We ran PBE+D3(BJ) on ScPSe2Te2 (P-6m2, No. 187) and found that its ρ is 5.742 g cm⁻³, its nearest-neighbor distance averaged over all atoms is 2.733 angstrom, its unit-cell edge length a is 3.683 angstrom, its cell length c is 12.04 angstrom and its ⟨dNN⟩ (P site, 6-fold coordination) is 2.807 angstrom.
Experimentally, unstrained AlAs (cubic, F-43m) has a band gap of 2.16 eV (indirect). When zinc-blende aluminum arsenide (+0.5% biaxial strain in the (001) plane) is calculated with GW (G₀W₀@PBE), the theoretical electronic band gap is 2.03 eV.